With r2SCAN, we obtain for the (211) surface of La5Sn3 (I4/mcm, No. 140) (La-terminated, with La and La beneath) a γ_surf of 0.83 J/m^2.
With r2SCAN, we obtain for the (0001) surface of δ-Pd2Al3 (Al-terminated, with Pd beneath) a γ_surf of 1.60 J/m^2.
With r²SCAN+rVV10, we obtain for the (010) surface of Sr5CaSe6 (C2/m, No. 12) (Sr2Se2-terminated, with SrCaSe2 beneath) a γ_surf of 0.93 J/m^2.
With r2SCAN, we obtain for the (001) surface of U2W3Si4 (P21/c, No. 14) (terminated by half a plane of W, with U beneath) a γ_surf of 2.10 J/m^2.
Calculations on the (100) surface of Ca4P2Te (I-42d) (ending in half a plane of Te over 2 Ca) with r²SCAN+rVV10 yield a γ_surf of 0.84 J/m^2.
With r²SCAN+rVV10, we obtain for the (110) surface of SrLa3Te4 (Cmmm) (ending in half a plane of SrLa over 2 Te) a γ_surf of 1.03 J/m^2.
Calculations on the (100) surface of PrAs (Fm-3m) (ending in PrAs over PrAs) with r²SCAN+rVV10 yield a γ_surf of 0.83 J/m^2.
With r2SCAN, we obtain for the (10-1) surface of Ca4GaNbO8 (P21/c) (ending in NbO2 over Ca) a γ_surf of 1.07 J/m^2.
With r²SCAN+U, we obtain for the (10-14) surface of AlCrF6 (R-3, No. 148) (terminated by 2 F, with AlCrF2 beneath) a γ_surf of 1.16 J/m^2.
With r²SCAN+rVV10, we obtain for the (111) surface of C16H20CoN14S2 (P-1, No. 2) (terminated by S (out of HNS), with CH, HN (out of HNS) and CH2 beneath) a γ_surf of 0.16 J/m^2.
With r2SCAN, we obtain for the (111) surface of Heusler Ni2ZrIn (Fm-3m) (ending in half a plane of In over Ni) a γ_surf of 1.89 J/m^2.
With r2SCAN, we obtain for the (10-11) surface of V3Mo3Sb2 (R32, No. 155) (terminated by half a plane of V, with VMoSb beneath) a γ_surf of 1.98 J/m^2.
Calculations on the (011) surface of Y5Co5Ga (Cmcm) (ending in Y over YCo2) with r2SCAN yield a γ_surf of 1.23 J/m^2.
Calculations on the (30-1) surface of Ag2B2SeS3 (C2, No. 5) (S-terminated, with Ag2B2SeS beneath) with r2SCAN yield a γ_surf of 0.30 J/m^2.
With r2SCAN, we obtain for the (10-11) surface of BaRu2O6 (P-31m, No. 162) (terminated by 2 O, with Ru beneath) a γ_surf of 0.75 J/m^2.
With r2SCAN, we obtain for the (10-10) surface of Sc3IrGa3Ge2 (P-62m, No. 189) (Sc-terminated, with Ge beneath) a γ_surf of 1.18 J/m^2.
With r2SCAN, we obtain for the (010) surface of TaV2C (Cmcm, No. 63) (C-terminated, with 2 V beneath) a γ_surf of 2.82 J/m^2.
Calculations on the (010) surface of fergusonite cerium orthoniobate (terminated by 2 O, with Ce beneath) with r²SCAN+U yield a γ_surf of 0.68 J/m^2.
Calculations on the (001) surface of Mo2N (dimolybdenum nitride) (Pmmn, No. 59) (N-terminated, with Mo beneath) with r2SCAN yield a γ_surf of 2.04 J/m^2.
Calculations on the (010) surface of Pd3Sn4 (C2/m) (ending in Pd3Sn4 over Pd3Sn4) with r2SCAN yield a γ_surf of 0.97 J/m^2.
Calculations on the (100) surface of CuAl2AsSe2 (I-4m2, No. 119) (CuAl2AsSe2-terminated, with CuAl2AsSe2 beneath) with r2SCAN yield a γ_surf of 0.67 J/m^2.
With r2SCAN, we obtain for the (110) surface of Ge3O4 (Pbam) (ending in Ge over O) a γ_surf of 0.29 J/m^2.
Calculations on the (11-20) surface of TaZn2 (P63/mmc, No. 194) (Zn-terminated, with Ta2Zn2 beneath) with r2SCAN yield a γ_surf of 2.12 J/m^2.
Calculations on the (001) surface of Ag6SiO4(SO4) (I41/amd) (ending in half a plane of Ag over 4 O) with r2SCAN yield a γ_surf of 0.94 J/m^2.